First-principles data

Within r²SCAN+rVV10, Ba2AgAs (barium silver arsenide) in R-3m is found to have a calculated band-gap energy of 0.81 eV.